[PBEsol] Mg-Cu-Pt-Ga compound Mg2CuPt11Ga2 (#107), middle pair: near-Fermi-level density of states (DOS, window half-width ≈ 0.4 eV) = 0.637 states/eV per atom, defect pairing energy (negative when pairing is favourable) = -0.446 eV
[SOGGA] magnesium hafnium carbide (MgHf2C) (#194), Ag substituting for Mg (Ag_Mg), 1 in 8: near-Fermi-level density of states (DOS, window half-width ≈ 0.4 eV) = 0.642 states/eV per atom
[HSE06] CrMo3C2N2 (P3m1), neutral C vacancy (next to 6 Mo), 32-atom cell: near-Fermi-level density of states (DOS, window half-width ≈ 0.4 eV) = 0.344 states/eV per atom
[TASK] Ir-Cu-Al compound IrCu2Al3 (#123), neutral Cu vacancy (V_Cu), 24-atom cell: near-Fermi-level density of states (DOS, window half-width ≈ 0.4 eV) = 0.268 states/eV per atom
[optB88-vdW] Nb3B2 (P4/mbm), Lu substituting for Nb (6-fold site), 16.7% Lu: near-Fermi-level density of states (DOS, window half-width ≈ 0.4 eV) = 0.498 states/eV per atom
[r2SCAN] barium iron tin oxide (Ba3FeSn2O9) (#164), neutral O self-interstitial (O_i), 30-atom cell (remark: doubtful: the cells may differ in a second way, such as a distortion that only some of them made, so their differences needn't come from the stated change): near-Fermi-level density of states (DOS, window half-width ≈ 0.4 eV) = 0.046 states/eV per atom, near-EF spin polarization = 69.40 %, maximum site-projected spin moment = 3.284 μ_B
[r2SCAN] rhodium nickel silicide (Rh4NiSi2) (#166), neutral Si-on-Ni antisite (Si_Ni), 28-atom cell: near-Fermi-level density of states (DOS, window half-width ≈ 0.4 eV) = 0.575 states/eV per atom
[MGGAC] W3Mo (I4/mmm): near-Fermi-level density of states (DOS, window half-width ≈ 0.4 eV) = 0.453 states/eV per atom
[r2SCAN] Fe-Ir compound Fe3Ir (#225), neutral Ir vacancy (V_Ir), 32-atom cell: near-Fermi-level density of states (DOS, window half-width ≈ 0.4 eV) = 0.548 states/eV per atom, near-EF spin polarization = -38.61 %, total spin magnetic moment of the cell = 75.13 μ_B, maximum site-projected spin moment = 3.145 μ_B
[r2SCAN] La-Y-Ga-Al compound LaYGaAl (#216): near-Fermi-level density of states (DOS, window half-width ≈ 0.4 eV) = 0.432 states/eV per atom
[LDA] δ-Al3Ni2 (#164), Hg substituting for Al (Hg_Al) (11-fold site), 1 in 18: near-Fermi-level density of states (DOS, window half-width ≈ 0.4 eV) = 0.312 states/eV per atom
[MS-B86bl] Hf-Zn compound Hf5Zn3 (#123): near-Fermi-level density of states (DOS, window half-width ≈ 0.4 eV) = 0.620 states/eV per atom